Simulation summary

At the PBE+SOC level, NiAl2 (I4/mmm) shows a mean density of states in a window of roughly ±0.2 eV centred on EF of 0.271 states/eV per atom and an average vF of 7.788 10⁵ m/s.
At the GGA-PBE level, rock-salt LaTe (Fm-3m) shows a mean density of states in a window of roughly ±0.2 eV centred on EF of 0.727 states/eV per atom and an average vF of 6.130 10⁵ m/s.
According to BLYP, PdAuSn2 (P-3m1) has a mean density of states in a window of roughly ±0.2 eV centred on EF of 0.401 states/eV per atom and an average vF of 8.472 10⁵ m/s.
According to DFT-LDA, cubic AlCo (Pm-3m) (at the lattice parameters of RuAl) has a mean density of states in a window of roughly ±0.2 eV centred on EF of 0.554 states/eV per atom, an average vF of 2.556 10⁵ m/s, a shear modulus (VRH average) of 70.50 GPa, a modulus of elasticity (Hill average) of 168.7 GPa, an elastic stiffness c11 of 159.1 GPa and an elastic stiffness c12 of 59.24 GPa. In the lab, unstrained AlCo (Pm-3m) shows a Young's modulus of 300 GPa.
According to LAK, PbSiBiSb (R3m) has a mean density of states in a window of roughly ±0.2 eV centred on EF of 0.325 states/eV per atom and an average vF of 10.14 10⁵ m/s.
According to PBE+D3(BJ), trigonal BeGeSb2 (P3m1) has a mean density of states in a window of roughly ±0.2 eV centred on EF of 0.151 states/eV per atom and an average vF of 4.776 10⁵ m/s.
According to GGA-PBEsol, tetragonal Al4Ni3Pt (P4/mmm) (under +1.8% shear between [001] and [110]) has a mean density of states in a window of roughly ±0.2 eV centred on EF of 0.408 states/eV per atom, an E_strained − E_unstrained of 1.295 meV atom⁻¹ and a tangential stress of 1.934 GPa.
According to DFT-LDA, orthorhombic MoTi3CN3 (Amm2) ((001) in-plane biaxial strain of -2%) has a mean density of states in a window of roughly ±0.2 eV centred on EF of 0.318 states/eV per atom.
At the DFT-LDA level, orthorhombic GaAuIn2P4 (Pmm2) shows a mean density of states in a window of roughly ±0.2 eV centred on EF of 0.366 states/eV per atom.
According to GGA-PBEsol, trigonal Ni2Ir3Cu (P3m1) has a mean density of states in a window of roughly ±0.2 eV centred on EF of 1.346 states/eV per atom, a spin polarization near the Fermi level of -13.47 % and a maximum site-projected spin moment of 0.648 μB.
At the GGA-PBE level, cubic ZnMn3N (Pm-3m) ((001) in-plane biaxial strain of -2%) shows a mean density of states in a window of roughly ±0.2 eV centred on EF of 0.772 states/eV per atom, a spin polarization near the Fermi level of -16.13 % and a maximum site-projected spin moment of 1.385 μB. Experimentally, unstrained ZnMn3N (cubic, Pm-3m) has an ordered moment of 0.617 μB (for Mn, 4.2 K, Mn I site).
According to GGA-PBEsol, orthorhombic WTa3C4 (Pmmm) has a mean density of states in a window of roughly ±0.2 eV centred on EF of 0.349 states/eV per atom.
At the GGA-PBE level, rhombohedral Cd2Li2NAs (R3m) (at p = 15 GPa) shows a mean density of states in a window of roughly ±0.2 eV centred on EF of 0.082 states/eV per atom.
According to RPBE, orthorhombic AgNi2Mn3P3 (Amm2) ((001) in-plane biaxial strain of +0.8%) has a mean density of states in a window of roughly ±0.2 eV centred on EF of 0.661 states/eV per atom, a spin polarization near the Fermi level of -26.97 % and a maximum site-projected spin moment of 2.487 μB.
At the DFT-LDA level, RuFe6 (C2/m) (+1.5% uniaxial strain along [010]) shows a mean density of states in a window of roughly ±0.2 eV centred on EF of 1.021 states/eV per atom, a spin polarization near the Fermi level of 23.32 % and a maximum site-projected spin moment of 2.301 μB.
At the GGA-PBEsol level, trigonal Sn2AuPd3 (P-3m1) shows a mean density of states in a window of roughly ±0.2 eV centred on EF of 0.352 states/eV per atom.
According to GGA-PBEsol, fluorite-type LuH2 ((110) in-plane biaxial strain of +0.75%) has a mean density of states in a window of roughly ±0.2 eV centred on EF of 0.193 states/eV per atom, an average vF of 7.173 10⁵ m/s, an E_strained − E_unstrained of 0.750 meV atom⁻¹ and a half-trace of the in-plane stress tensor (compression negative) of 1.565 GPa.
According to WC, orthorhombic Sn8AgNi (C222) has a mean density of states in a window of roughly ±0.2 eV centred on EF of 0.403 states/eV per atom.
According to optB88-vdW+U, tetragonal HfTi2SnO6 (P4/mmm) (at p = 6 GPa) has a mean density of states in a window of roughly ±0.2 eV centred on EF of 0.159 states/eV per atom.
According to DFT-LDA, cubic Cu3Pt (Pm-3m) has a mean density of states in a window of roughly ±0.2 eV centred on EF of 0.440 states/eV per atom and an average vF of 5.433 10⁵ m/s.
At the GGA-PBE level, tetragonal Ni6PtMn (P4/mmm) (at the lattice parameters of MnFeNi6) shows a mean density of states in a window of roughly ±0.2 eV centred on EF of 1.517 states/eV per atom, a spin polarization near the Fermi level of -21.79 % and a maximum site-projected spin moment of 2.869 μB.
According to r²SCAN, tetragonal AlMn2ScAs (I4mm) (at the lattice parameters of GdMn2AlAs) has a mean density of states in a window of roughly ±0.2 eV centred on EF of 0.713 states/eV per atom, a spin polarization near the Fermi level of -12.49 % and a maximum site-projected spin moment of 3.013 μB.
At the vdW-DF-cx level, orthorhombic Ni3Pd2Co (Amm2) ((001) in-plane biaxial strain of -1.2%) shows a mean density of states in a window of roughly ±0.2 eV centred on EF of 1.378 states/eV per atom, a spin polarization near the Fermi level of -75.92 % and a maximum site-projected spin moment of 1.843 μB.
According to DFT-LDA, tetragonal Al2CoRu (P4/mmm) has a mean density of states in a window of roughly ±0.2 eV centred on EF of 0.572 states/eV per atom, an average vF of 3.749 10⁵ m/s, a shear modulus (VRH average) of 121.1 GPa, a modulus of elasticity (Hill average) of 305.9 GPa, an elastic stiffness c11 of 337.2 GPa and an elastic stiffness c12 of 146.2 GPa.
At the DFT-LDA level, tetragonal NbHfO4 (P-4m2) shows a mean density of states in a window of roughly ±0.2 eV centred on EF of 0.652 states/eV per atom.
At the rev-vdW-DF2 level, orthorhombic MoWN2 (Pmm2) (under +6.75% shear between [010] and [100]) shows a mean density of states in a window of roughly ±0.2 eV centred on EF of 0.553 states/eV per atom, an average vF of 5.025 10⁵ m/s, an E_strained − E_unstrained of 17.75 meV atom⁻¹ and a tangential stress of 7.966 GPa.
According to GGA-PBEsol, dhcp Pd (P63/mmc) has a mean density of states in a window of roughly ±0.2 eV centred on EF of 2.174 states/eV per atom, an average vF of 2.367 10⁵ m/s and an energy relative to fcc of 12.20 meV atom⁻¹.
According to DFT-LDA, orthorhombic Nb2CP (Pmc21) (at p = 4.5 GPa) has a mean density of states in a window of roughly ±0.2 eV centred on EF of 0.542 states/eV per atom.
At the GGA-PBEsol level, trigonal Cd2SrSb2 (P-3m1) (remark: doubtful) shows a mean density of states in a window of roughly ±0.2 eV centred on EF of 0.034 states/eV per atom.
At the GGA-PBE level, monoclinic Ga8SrBa (C2/m) (+2% uniaxial deformation along [100]) shows a mean density of states in a window of roughly ±0.2 eV centred on EF of 0.249 states/eV per atom, an E_strained − E_unstrained of 1.395 meV atom⁻¹ and a σ (uniaxial, tension positive) of 0.957 GPa.
According to AM05, TaMo (Pm-3m) has a mean density of states in a window of roughly ±0.2 eV centred on EF of 0.595 states/eV per atom.
At the WC level, rhombohedral Fe2SbBr (R-3m) shows a mean density of states in a window of roughly ±0.2 eV centred on EF of 1.307 states/eV per atom, an average vF of 2.065 10⁵ m/s, a spin polarization near the Fermi level of -60.17 % and a maximum site-projected spin moment of 2.372 μB.